Calculated properties

1. InGaAlN3 [Cm], +3.38% shear strain between [001] and [010]: DFT-PBE average nearest-neighbor distance 1.955 angstrom, shortest In–neighbor distance in the first coordination shell 2.106 angstrom, maximum first-shell bond length around indium 2.176 angstrom
2. orthorhombic ordered Mg0.875Zn0.125Se [Cmmm]: MACE-MPA-0 (machine-learned potential) atomic volume 20.7 Å^3/atom